Calculated properties

tetragonal (P42/nmc) Hf0.25Zr0.75O2 with Mg on 3.12% of the cation sites and compensating vacancies on 1.56% of the O sites, stress-free, one quasi-random Zr24Hf7MgO63 cell by r²SCAN+rVV10 (remark: this method missed its lab check) => E − E_Pca2_1 26.2 meV per formula unit
first transition state in the aqueous cleavage of the Si-O bond of Si(OSiH3)2(O⁻)-OSiH3 (a cluster model of SiO2 in an alkali) by HF, 3 further explicit waters, etchant at 1 mol/L, associative path; at this point: Si-F forms by ωB97M-V/SMD//B3LYP-D4 => WBI(Si–O_leaving) 0.70, IAO atomic charge at the Si centre 1.90 e, IAO partial charge of the leaving oxygen atom -1.01 e, Wiberg bond index (WBI) for the incipient Si–F bond 0.18
a-Si2N2O slab carrying 1.7 NH2, 3.4 OH and 3.4 NH per nm² of surface, etch step (*NH)(*O)Si(OH)2 + H2O(g) → (*NH)Si(OH)3 + *OH (H2O breaking the Si-O back bond; once the site has reacted with 1 H2O), Si site with initial Si-O bond lengths of 1.62, 1.63 and 1.66 Å and Si-N of 1.71 Å, cleavage of the 1.66 Å bond, 1.18 nm² surface cell by HSE06-D3(BJ)//r²SCAN+rVV10 (remark: one patch of a glass that a learned potential made; one site of one small amorphous model; the surface is metastable, as it has a lower form) => calculated E_gap (thin slab, incl. surface states, before reaction) 5.05 eV, slab valence band maximum (VBM) including surface states, relative to vacuum, before reaction -5.99 eV, E_LUMO − E_vac of the slab before reaction -0.93 eV
cyclo[CCHCH(O)CHCH]* + O* → cyclo[CCCHCH(O)CH]* + OH* on Rh(100) by r²SCAN+rVV10//rev-vdW-DF2 (remark: not checked against measurements) => surface reaction energy ΔE, each adsorbate in its own cell 0.10 eV
single germanium vacancy near the boundary between SiO2 and (001) Si0.5Ge0.5 pseudomorphically strained to silicon, in the Si0.5Ge0.5, 9.1 Å away from interface 2, site bonded to 2 germanium and 2 silicon atoms by DFT-HSE06 (remark: one site in one model) => spin-only total magnetic moment of the supercell, charge state -4 0.00 Bohr magnetons, shortest interatomic distance across the vacant site, Si-Ge, for charge state q = -4 2.86 Å
Al vacancy in the interfacial region of pseudomorphic Al0.25Ga0.75N on GaN(0001), interface 1 (Ga-polar (0001) GaN vs Al0.25Ga0.75N), 4.2 Å into Al0.25Ga0.75N, 4 N nearest neighbours by HISS (remark: one site in one model; a metastable level in HSE06; a broken-symmetry spin state; the same calculation in HSE06 missed its lab check) => E(+1/0) − E_V, with E_V of GaN 1.48 eV
dimer-reconstructed Ge(100)-(2×1) surface, each dimer atom capped by one H, after uptake of 0.8 HCl nm⁻², cell area 1.28 nm² by r²SCAN+rVV10 (remark: a rebuilt layer, which a real surface needn't reach) => mean Bader charge of added Cl bonded to 1 Ge -0.57 e, average Cl–Ge distance for added Cl with 1 bonded Ge neighbours 2.191 Å
cubic Y2O3 (space group Ia-3), Al on Y's site, charge +2, C2 symmetry, local vibrational mode: the highest of 2, mainly a stretch of O-Al by RPBE at r²SCAN's lattice (remark: its lab check passed, but had no case like this; may lie within the host's longitudinal optical band) => harmonic wavenumber 625 cm⁻¹
triniobium aluminide (space group #223), defect formed when C substituted on the Nb site rearranges by r²SCAN + defect scattering theory (remark: not checked against measurements; the lattice has imaginary phonons in one or more functionals; may not be converged with the cell's size; a host atom left its site as it relaxed; may depend on the cell's size) => dρ_0/dc (c → 0) 63.9 μΩ cm per at.%
wurtzite AlN (space group P63mc), Be on Al's site next to Ge on Al's site, charge +1, spin 1/2, about C1 symmetry, nucleus: Al with 4 N at 1.86 to 1.90 Å, 1.89 Å from the atom with the most spin by DFT-HSE06 (remark: the isotropic part lacks core polarization) => ²⁷Al Fermi contact coupling A_iso -27.4 MHz, b(²⁷Al) = (A_∥ − A_iso)/2 1.08 MHz
molybdenum monocarbide (space group #187), Ge_Mo by RPBE on r²SCAN geometries (remark: not checked against measurements) => solution energy of Ge relative to bulk Ge and bulk Mo 4.95 eV
platinum (space group #225), Y solute substituting for Pt at the 60° dislocation with Burgers vector 1/2⟨110⟩, 1/2⟨110⟩(111) slip system, dislocation line along ⟨110⟩, one defect every 8.3 Å along the dislocation by r²SCAN on PBEsol geometries (remark: this method missed its lab check in other metals) => binding energy to the dislocation (positive = attractive) 0.81 eV